DFT results

formula & system & method & remark & result \\
\hline
amorphous In-Zn-O with In:Zn = 2:1 & In atom (bonded to 6 O; 2.85 Å from the defect) at interstitial H (charge +1; as a hydroxyl; nearest metals Zn at 2.4 Å, In at 2.5 Å, Zn at 2.5 Å, In at 2.9 Å and Zn at 3.1 Å) & HSE06 on r2SCAN geometries & such values missed their lab check, which had only other elements; a learned potential made the glass & ¹¹⁵In nuclear quadrupole coupling constant (C_Q) -190 MHz \\
low-density a-InGaZnO4 model with ρ = 5.53 g·cm⁻³ & In atom (bonded to 6 O; 3.59 Å from the defect) at an O vacancy with one H 3.2 Å away (charge -1; as H on metal; the missing O was bonded to 3 In and 1 Ga; the metals nearest to the vacant site are Zn at 1.4 Å, In at 1.8 Å, In at 2.3 Å, Ga at 3.0 Å and Ga at 3.5 Å) & DFT-r2SCAN & such values missed their lab check, which had only other elements; a learned potential made the glass; metals trap two of the electrons, and in HSE06 such forms are almost never as stable as charge +1; includes a lasting rearrangement of the glass & ¹¹⁵In nuclear quadrupole coupling constant (C_Q) -123 MHz; quadrupolar asymmetry parameter ηQ 0.26 \\
amorphous In-Zn-O with In:Zn = 5:1 & In atom (bonded to 5 O; 3.22 Å from the defect) at an O vacancy holding one H (charge +1; as H on metal; the missing O was bonded to 2 In and 1 Zn; nearest metals Zn at 1.9 Å, In at 2.2 Å, In at 2.5 Å, Zn at 3.2 Å and In at 3.2 Å) & HSE06 on r2SCAN geometries & such values missed their lab check, which had only other elements; a learned potential made the glass & ¹¹⁵In nuclear quadrupole coupling constant (C_Q) 308 MHz \\
amorphous In-Ga-O with In:Ga = 3:1 & In atom (bonded to 5 O; 3.66 Å from the defect) at an O vacancy holding two H (charge 0; as two H on metals; the missing O was bonded to 3 In and 1 Ga; nearest metals In at 2.1 Å, Ga at 2.2 Å, In at 2.3 Å, In at 2.4 Å and In at 3.3 Å) & HSE06 on r2SCAN geometries & such values missed their lab check, which had only other elements; a learned potential made the glass & ¹¹⁵In nuclear quadrupole coupling constant (C_Q) 274 MHz \\
amorphous In-Zn-O with In:Zn = 1:3 & In atom (with a share of the trapped electrons; neighbours O at 2.11, 2.31, 2.34 and 2.34 Å; nearest metal Zn at 2.61 Å; 2.2 Å from the defect) at an O vacancy holding one H (charge -1; as H on metal; the missing O was bonded to 1 In and 3 Zn; nearest metals Zn at 1.9 Å, Zn at 2.1 Å, Zn at 2.1 Å, In at 2.2 Å and Zn at 3.1 Å) & DFT-r2SCAN & such values missed their lab check, which had only other elements; a learned potential made the glass; it may ionize in a larger cell; metals trap two of the electrons, and in HSE06 such forms are almost never as stable as charge +1 & ¹¹⁵In nuclear quadrupole coupling constant (C_Q) -247 MHz; quadrupolar asymmetry parameter ηQ 0.35 \\
amorphous In-Zn-O with In:Zn = 1:1 & In atom (bonded to 5 O; to 6 O without the defect; 2.27 Å from the defect) at an O vacancy holding one H (charge +1; as H on metal; the missing O was bonded to 3 In and 1 Zn; nearest metals Zn at 1.8 Å, In at 2.2 Å, In at 2.3 Å, In at 2.8 Å and In at 2.9 Å) & DFT-r2SCAN & such values missed their lab check, which had only other elements; a learned potential made the glass & ¹¹⁵In nuclear quadrupole coupling constant (C_Q) -158 MHz; quadrupolar asymmetry parameter ηQ 0.60 \\
non-crystalline In–Ga–Zn oxide with [In]:[Ga]:[Zn] = 4:1:1 & In atom (bonded to 6 O at 2.06 to 2.26 Å), defect-free, quenched sample 5 & HSE06 on r2SCAN geometries & such values missed their lab check, which had only other elements; a learned potential made the glass & ¹¹⁵In nuclear quadrupole coupling constant (C_Q) 221 MHz \\
amorphous In-Ga-O with In:Ga = 1:1 & In atom (bonded to 5 O at 2.06 to 2.18 Å), defect-free, quenched sample 6 & DFT-r2SCAN & such values missed their lab check, which had only other elements; a learned potential made the glass & ¹¹⁵In nuclear quadrupole coupling constant (C_Q) 422 MHz; quadrupolar asymmetry parameter ηQ 0.16 \\
non-crystalline In–Ga–Zn oxide with [In]:[Ga]:[Zn] = 10:1:1 & In atom (with a share of the trapped electrons; neighbours O at 2.14, 2.15 and 2.26 Å; nearest metal In at 2.85 Å; 2.05 Å from the defect) at an O vacancy (charge 0; the missing O was bonded to 3 In and 1 Zn; nearest metals In at 2.1 Å, In at 2.1 Å, Zn at 2.6 Å, In at 2.9 Å and Zn at 3.7 Å) & HSE06 on r2SCAN geometries & such values missed their lab check, which had only other elements; a learned potential made the glass; the sign means little, as η is near 1 & ¹¹⁵In nuclear quadrupole coupling constant (C_Q) 364 MHz; quadrupolar asymmetry parameter ηQ 0.92 \\
non-crystalline In–Ga–Zn oxide with [In]:[Ga]:[Zn] = 3:1:1 & In atom (bonded to 6 O; 3.86 Å from the defect) at an O vacancy holding one H (charge +1; as H on metal; the missing O was bonded to 1 In and 2 Ga; nearest metals Ga at 1.9 Å, Ga at 2.2 Å, In at 2.8 Å, In at 3.4 Å and In at 3.5 Å) & HSE06 on r2SCAN geometries & such values missed their lab check, which had only other elements; a learned potential made the glass & ¹¹⁵In nuclear quadrupole coupling constant (C_Q) -202 MHz \\
amorphous In-Ga oxide (In:Ga = 1:2) & In atom (bonded to 6 O at 2.10 to 2.25 Å), defect-free, quenched sample 8 & DFT-r2SCAN & such values missed their lab check, which had only other elements; a learned potential made the glass & ¹¹⁵In nuclear quadrupole coupling constant (C_Q) 167 MHz; quadrupolar asymmetry parameter ηQ 0.68 \\
non-crystalline In–Ga–Zn oxide with [In]:[Ga]:[Zn] = 2:1:3 & In atom (bonded to 6 O; 3.34 Å from the defect) at an O vacancy holding two H (charge +2; as one H on metal and a hydroxyl; the missing O was bonded to 3 In and 1 Zn; nearest metals In at 2.1 Å, In at 2.1 Å, Zn at 2.5 Å, In at 2.6 Å and Zn at 3.2 Å) & DFT-r2SCAN & such values missed their lab check, which had only other elements; a learned potential made the glass & ¹¹⁵In nuclear quadrupole coupling constant (C_Q) -102 MHz; quadrupolar asymmetry parameter ηQ 0.89 \\
amorphous In-Ga oxide (In:Ga = 2:1) & In atom (bonded to 7 O; to 6 O without the defect; 3.25 Å from the defect) at interstitial H (charge -1; as a hydroxyl; nearest metals Ga at 2.6 Å, In at 2.7 Å, In at 2.7 Å, In at 2.8 Å and Ga at 3.0 Å) & LAK on r2SCAN geometries & such values missed their lab check, which had only other elements; a learned potential made the glass; it may ionize in a larger cell; metals trap two of the electrons, and in HSE06 such forms are almost never as stable as charge +1 & ¹¹⁵In nuclear quadrupole coupling constant (C_Q) -220 MHz \\
In2O3 in the amorphous phase & In atom (bonded to 5 O; 3.90 Å from the defect) at interstitial H (charge -1; as a hydroxyl; nearest metals In at 2.7 Å, In at 2.8 Å, In at 2.9 Å, In at 3.2 Å and In at 3.7 Å) & DFT-r2SCAN & such values missed their lab check, which had only other elements; a learned potential made the glass; metals trap two of the electrons, and in HSE06 such forms are almost never as stable as charge +1 & ¹¹⁵In nuclear quadrupole coupling constant (C_Q) 235 MHz; quadrupolar asymmetry parameter ηQ 0.20 \\
amorphous In-Ga-Zn oxide (In:Ga:Zn = 3:1:2) & In atom (with a share of the trapped electrons; neighbours O at 2.12, 2.23, 2.33, 2.47 and 2.53 Å; nearest metal In at 3.02 Å; 4.18 Å from the defect) at interstitial H (charge -1; as a hydroxyl; nearest metals Zn at 2.4 Å, Zn at 2.5 Å, Ga at 2.9 Å, Ga at 3.2 Å and In at 3.3 Å) & LAK on r2SCAN geometries & such values missed their lab check, which had only other elements; a learned potential made the glass; it may ionize in a larger cell; metals trap two of the electrons, and in HSE06 such forms are almost never as stable as charge +1; includes a lasting rearrangement of the glass & ¹¹⁵In nuclear quadrupole coupling constant (C_Q) -370 MHz; quadrupolar asymmetry parameter ηQ 0.46 \\
non-crystalline In–Ga–Zn oxide with [In]:[Ga]:[Zn] = 3:2:1 & In atom (bonded to 5 O; 3.93 Å from the defect) at an O vacancy (charge 0; the missing O was bonded to 3 In and 1 Ga; nearest metals Ga at 1.6 Å, In at 2.0 Å, In at 2.6 Å, In at 2.6 Å and In at 3.6 Å) & LAK on r2SCAN geometries & such values missed their lab check, which had only other elements; a learned potential made the glass & ¹¹⁵In nuclear quadrupole coupling constant (C_Q) -273 MHz \\